Q: What does RPBE//rev-vdW-DF2 give for Al(CH3)F2* → Al(CH3)F* + F* on Al/Ni-terminated NiAl(110)?
A: The activation barrier relative to the adsorbed reactant is 0.66 eV and the apparent activation barrier, referenced to the gas-phase reactant is -0.33 eV.

Task: estimate the rev-vdW-DF2 result for NO* → N* + O* on W(110) (remark: this method missed its lab check; the saddle has no imaginary mode on a rigid slab; the saddle is mainly another motion than the bond's breaking).
Answer: activation barrier relative to the adsorbed reactant 0.01 eV

Q: What does r2SCAN+rVV10//rev-vdW-DF2 give for the splitting of adsorbed Al(N(CH3)2)2Br into surface-bound Al(N(CH3)2)2 and one bromine adatom on the aluminum-terminated (110) face of Al3Ti (remark: the same calculation in rev-vdW-DF2 missed its lab check)?
A: The activation barrier relative to the adsorbed reactant is 0.38 eV and the apparent activation barrier, referenced to the gas-phase reactant is -2.65 eV.

Task: estimate the rev-vdW-DF2 result for the reaction (Cp)* → CHCHCHCHCH* on Si-terminated NiSi2(111) (remark: this method missed its lab check).
Answer: activation barrier relative to the adsorbed reactant 1.66 eV

Q: What does r2SCAN+rVV10//rev-vdW-DF2 give for the reaction chain-C6* → CCCC* + C2* on Rh(211) (chain-C6: a chain of bare carbon atoms) (remark: the same calculation in rev-vdW-DF2 missed its lab check; the slab's lower magnetic state isn't used)?
A: The activation barrier relative to the adsorbed reactant is 0.96 eV.

Q: What does rev-vdW-DF2 give for HN(CH3)2(ads) → N(CH3)2(ads) + H(ads) on Si-terminated Mo5Si3(110) (remark: this method missed its lab check)?
A: The activation barrier relative to the adsorbed reactant is 0.82 eV and the apparent activation barrier, referenced to the gas-phase reactant is -0.28 eV.

Task: estimate the r2SCAN+rVV10//rev-vdW-DF2 result for the dissociation of adsorbed SiHCl into adsorbed SiH and Cl on Ir(111) (remark: the same calculation in rev-vdW-DF2 missed its lab check).
Answer: activation barrier relative to the adsorbed reactant 0.17 eV

Q: What does r2SCAN+rVV10//rev-vdW-DF2 give for the surface reaction RuH2(PF3)4_ads → RuH2(PF3)3_ads + PF3_ads on RuAl(100), Al termination (remark: the same calculation in rev-vdW-DF2 missed its lab check; only an estimate, as no saddle converged)?
A: The activation barrier relative to the adsorbed reactant is 0.40 eV and the apparent activation barrier, referenced to the gas-phase reactant is -0.30 eV.

Task: estimate the r2SCAN+rVV10//rev-vdW-DF2 result for the reaction Mo(CH2CCH2)Cp(CO)2* → MoCp(CO)2* + CH2CCH2* on Mo(321) (remark: the same calculation in rev-vdW-DF2 missed its lab check; the barrier may be too low, as DFT didn't follow the whole path).
Answer: activation barrier relative to the adsorbed reactant 1.17 eV

Task: estimate the RPBE//rev-vdW-DF2 result for the dissociation of adsorbed SiH3CH3 into adsorbed CH3 and SiH3 on Si-terminated C49 TiSi2(021) (lattice parameters a < c < b) (remark: the reactant is unbound in this method, so this means little).
Answer: activation barrier relative to the adsorbed reactant 1.64 eV

Task: estimate the r2SCAN+rVV10//rev-vdW-DF2 result for AlH(CH3)2(ads) → Al(CH3)2(ads) + H(ads) on Al-terminated γ-TiAl(110) (remark: the same calculation in rev-vdW-DF2 missed its lab check; the slab's lower magnetic state isn't used; further bonds break past the saddle).
Answer: activation barrier relative to the adsorbed reactant 0.02 eV and apparent activation barrier, referenced to the gas-phase reactant -1.79 eV

Q: What does rev-vdW-DF2 give for SiI2N(CH3)2* dissociation to N(CH3)2* and SiI2* on the silicon-terminated hexagonal MoSi2(10-11) surface (remark: this method missed its lab check; the barrier may be too low, as DFT didn't follow the whole path)?
A: The activation barrier relative to the adsorbed reactant is 0.37 eV.

Task: estimate the r2SCAN+rVV10//rev-vdW-DF2 result for MoO(HCl)(NH2)Cl2* dissociation to MoO(NH2)Cl2* + HCl* on β-Mo2N(001) (Mo/N termination) (remark: the same calculation in rev-vdW-DF2 missed its lab check; the saddle is mainly another motion than the bond's breaking).
Answer: activation barrier relative to the adsorbed reactant 0.80 eV

Task: estimate the rev-vdW-DF2 result for Ir(CH2CHCH2)2* → Ir(CH2CHCH2)(CH2CHCH)* + H* on Al/Ir-terminated IrAl(110) (remark: this method missed its lab check; a bond is so stretched that an adsorbate may be little more than its pieces).
Answer: activation barrier relative to the adsorbed reactant 0.08 eV

Task: estimate the RPBE//rev-vdW-DF2 result for the dissociation of adsorbed CH3C(C)CHC(CH)CH3 into adsorbed CH3C(CH)CHC(C)CH2 and H on Ru(10-15).
Answer: activation barrier relative to the adsorbed reactant 0.12 eV

Q: What does r2SCAN+rVV10//rev-vdW-DF2 give for CH3CH2CHC* → CH3CHCHC* + H* on Ni/Si-terminated NiSi(111) (remark: the same calculation in rev-vdW-DF2 missed its lab check)?
A: The activation barrier relative to the adsorbed reactant is 1.27 eV.

Q: What does rev-vdW-DF2 give for the reaction Al(iPr-amd)(C2H5)2* → Al(C2H5)2* + iPr-amd* on Al-terminated θ-CuAl2(001) (iPr-amd: N,N'-diisopropylacetamidinate) (remark: this method missed its lab check; the saddle has no imaginary mode on a rigid slab; DFT didn't follow the whole path)?
A: The activation barrier relative to the adsorbed reactant is 0.72 eV and the apparent activation barrier, referenced to the gas-phase reactant is -0.29 eV.

Task: estimate the RPBE//rev-vdW-DF2 result for the reaction Al(acac)(CH3)* → Al(CH3)* + acac* on Co(0001) (acac: acetylacetonate).
Answer: activation barrier relative to the adsorbed reactant 1.00 eV

Task: estimate the r2SCAN+rVV10//rev-vdW-DF2 result for the reaction SiO* → O* + Si* on Si-terminated NbSi2(10-12) (remark: the same calculation in rev-vdW-DF2 missed its lab check; the surface itself rearranges).
Answer: activation barrier relative to the adsorbed reactant 0.39 eV and apparent activation barrier, referenced to the gas-phase reactant -2.63 eV

Task: estimate the optB88-vdW//rev-vdW-DF2 result for AlH(CH3)F(ads) → AlH(CH3)(ads) + F(ads) on Al-terminated Al3Ta(110) (remark: the same calculation in rev-vdW-DF2 missed its lab check; the top lies below the separated reactants or products).
Answer: activation barrier relative to the adsorbed reactant 0.60 eV and apparent activation barrier, referenced to the gas-phase reactant -1.40 eV

Q: What does r2SCAN+rVV10//rev-vdW-DF2 give for the reaction Al(CH3)2BrCl* → Al(CH3)BrCl* + CH3* on Al/Sc-terminated Al3Sc(111) (remark: the same calculation in rev-vdW-DF2 missed its lab check; only an estimate, as no saddle converged)?
A: The activation barrier relative to the adsorbed reactant is 0.62 eV.

Q: What does optB88-vdW//rev-vdW-DF2 give for breakdown of TiH(NH) already adsorbed on N/Ti-terminated TiN(100) into TiH* and NH* (remark: the same calculation in rev-vdW-DF2 missed its lab check)?
A: The activation barrier relative to the adsorbed reactant is 2.45 eV.

Q: What does optB88-vdW//rev-vdW-DF2 give for SiF2I2(ads) → SiF2I(ads) + I(ads) on Si-terminated CoSi2(111) (remark: the same calculation in rev-vdW-DF2 missed its lab check)?
A: The activation barrier relative to the adsorbed reactant is 0.50 eV and the apparent activation barrier, referenced to the gas-phase reactant is -0.09 eV.

Task: estimate the optB88-vdW//rev-vdW-DF2 result for CH2OH* → CHOH* + H* on the Si-terminated tetragonal WSi2(112) surface (remark: the same calculation in rev-vdW-DF2 missed its lab check).
Answer: activation barrier relative to the adsorbed reactant 1.62 eV